## Sc3In, (111) film, about 8 Å thick, with Mg for the outermost In
DFT (PBEsol) results
DOS within ~0.2 eV of E_F: 1.728 states/eV per atom

## ZrSn3S8 (space group R-3m, #166), P at the S position (PS) (next to 3 Sn), site fraction 1/16
DFT (PBEsol) results
net spin magnetisation per cell: 1 μ_B
maximum spin magnetic moment on a single atom: 0.160 μ_B

## BaSrCuO3(010) surface (space group Imm2, #44), slab thickness = 6.0 Å
DFT-LDA results
remark: doubtful: it includes the strain energy of another functional's geometry
surface energy: 1.31 J m-2

## L12 MnNi3(111) surface, slab thickness = 8.2 Å
DFT (PBE) results
vacuum work function: 4.75 eV

## GaVC2 (space group P3m1)
PET-OMAD-S (machine-learned potential) results
ΔH_f: 0.42 eV/atom

## AlGaPAs(010) surface (space group Pmc2_1, #26), slab thickness = 6.8 Å
DFT (PBE) results
ionization potential (IP): 5.02 eV

## SnO2 (space group Pbca, #61), neutral interstitial Sn (Sn_{i}), 48-site supercell, μ_Sn at the Sn-rich limit
DFT (PBEsol) results
formation enthalpy: 4.31 eV

## Al4P3As (space group Cm, #8)
r2SCAN meta-GGA results
unit-cell edge length a: 12.95 Å
cell parameter along the b axis: 3.905 Å
lattice parameter c: 6.763 Å

## MnNbC2(10-10) surface (space group P6_3/mmc, #194), slab thickness = 7.3 Å
r2SCAN meta-GGA results
remark: doubtful
DOS within ~0.2 eV of E_F: 0.484 states/eV per atom

## TiSi2, (001) film, about 9 Å thick, with Hf for the outermost Ti
PW91 results
DOS within ~0.2 eV of E_F: 0.591 states/eV per atom

## MgO(001) surface, slab thickness = 10.6 Å
MACE-MPA-0 (machine-learned potential) results
surface energy: 0.71 J m-2
expt.: surface energy 1.2 J/m² (rock-salt, (001) face)

## InAlB2Sb4 (space group Cm), (010) surface, 6.1 Å film
PBE+D3(BJ) results
conduction band minimum below the vacuum level: 3.88 eV

## W2S3Te (space group P3m1, #156), neutral interstitial Te (Te_{i}), supercell of 24 atoms
PBE+D3(BJ) results
largest displacement of a host atom: 1.107 Å

## AlBN2(010) surface (space group Cm, #8), slab thickness = 6.8 Å
DFT (PBEsol) results
remark: doubtful: it includes the strain energy of another functional's geometry
surface energy: 1.78 J m-2

## Li6VBr7Cl (space group I4mm)
DFT (PBEsol) results
maximum spin magnetic moment on a single atom: 2.497 μ_B

## MgZnCdO3 (space group Cm, #8)
DFT (PBE) results
hole effective mass (harmonic mean over directions): 0.590 m₀